Calculated properties

2H-CuGaO2 (space group P63/mmc) by DFT (PBE) -> energy per atom referenced to the orthorhombic Cmmm polymorph (form 1) -210.5 meV per atom
MgZnO2 (space group #166) by DFT (r2SCAN) (remark: doubtful: it includes the strain energy of another functional's geometry) -> energy per atom referenced to the orthorhombic Cmmm polymorph (form 1) -32.92 meV per atom